DFT results

We ran HSE06 on monoclinic Cd2HfO4 (C2/m) (biaxially strained by +2.25% in the (001) plane) and found that its computed smallest direct gap is 3.172 eV, its energy relative to the unstrained cell is 3.642 meV/atom and its mean in-plane stress, positive in tension is 1.578 GPa.
We ran LDA on rhombohedral AlNiPSe (R3m) and found that its lowest optical phonon at the zone centre (negative if imaginary) is 74.84 cm⁻¹.